DFT results

With r2SCAN, we obtain for Sn2In3Sr3GeH3 in R3 a crystallographic density D_x of 5.341 g/cm^3, a ⟨d_NN⟩ of 2.312 angstrom, a unit-cell parameter a of 7.947 angstrom, a lattice constant c of 15.70 angstrom, an average bond length from Ge to its 3 closest atoms of 2.658 angstrom and an average bond length from Sn to its 3 closest atoms of 2.815 angstrom.
With r2SCAN+rVV10, we obtain for Ca2Tl2S2BrCl in Pm a crystallographic density D_x of 4.891 g/cm^3, a ⟨d_NN⟩ of 2.859 angstrom, an average bond length from Cl to its 3 closest atoms of 2.801 angstrom and an average bond length from Br to its 3 closest atoms of 2.953 angstrom.